Computed values

formula & system & functional & remark & net growth per cycle (GPC) of W at 100 °C [atoms/nm²] & net growth per cycle (GPC) of W at 200 °C [atoms/nm²] & net growth per cycle (GPC) of W at 300 °C [atoms/nm²] & net growth per cycle (GPC) of W at 400 °C [atoms/nm²] \\
\hline
thermal ALD of W on W(110) from Cp2WH2, then N$_{2}$H$_{4}$ & doses: 10 Pa for 2 s then 100 Pa for 10 s, with 5 s purges & a mean-field microkinetic model on RPBE//rev-vdW-DF2 (worse than guessing on published processes) & this model missed its lab check; the precursor already loosens a ligand as it lands; the model has no sink for the precursor's carbon, so any that stays limits growth; saturation is unsure, as dense layers rebuild the surface; no growth of W, with solid C favoured; that may be false, as this functional puts deposition too far uphill & 0.00 & 0.00 & 0.00 & 0.00 \\